Computed values

According to r2SCAN+D4, GaSiSe [R-3m] (temperature: 300) has a lattice thermal conductivity along c at 300 K by the Boltzmann equation in r2SCAN of 2.19 W/(m K).
At the DFT-PBEsol level, CsCl-type ScIr shows a lowest plasma frequency of any direction of 3.76 eV, a highest plasma frequency of any direction of 3.76 eV, a plasma frequency along a of 3.76 eV, a plasma frequency along b of 3.76 eV, a plasma frequency along c of 3.76 eV and a root-mean-square Fermi velocity of 6.50 10⁵ m/s.
At the DFT-r2SCAN level, Ag$_{5}$Ta$_{3}$F$_{20}$ (100) [Cmm2, No. 35] shows a surface energy of 0.15 J/m².
At the r2SCAN+rVV10 level, ordered Ga$_{1.25}$Al$_{0.75}$Se$_{3}$ [R3m, No. 160] shows an energy of formation of -0.78 eV per atom.
According to r2SCAN+rVV10, the (20-21) surface of hexagonal Li2O2 [P63/mmc] (remark: may be polar) has a surface energy of 1.11 J/m².
At the r2SCAN+U level, MgNb$_{3}$O$_{5}$ [P$\bar{1}$, No. 2] shows a density of 5.52 g/cm³.
According to DFT-HSE06, Cs$_{7}$O$_{2}$I$_{3}$ [Cmmm, No. 65] has a computed least direct gap of 1.98 eV and a computed band gap with spin-orbit coupling of 1.98 eV.
At the Boltzmann equation in PET-MAD, on a structure that the potential relaxed and DFT didn't level, OsGaAl [I4mm] (temperature: 300) shows a mean lattice thermal conductivity at 300 K by the Boltzmann equation in a learned potential of 17.67 W/(m K), a lattice thermal conductivity in its best direction at 300 K by the Boltzmann equation in a learned potential of 18.08 W/(m K), a lattice thermal conductivity in its worst direction at 300 K by the Boltzmann equation in a learned potential of 16.85 W/(m K), a ratio of the best direction's lattice thermal conductivity to the worst's at 300 K by the Boltzmann equation in a learned potential of 1.07, a mean lattice thermal conductivity with one isotope of each element at 300 K by the Boltzmann equation in a learned potential of 18.13 W/(m K) and a mean width of the phonons, as a share of their frequency, at 300 K by the Boltzmann equation in a learned potential of 0.70 %.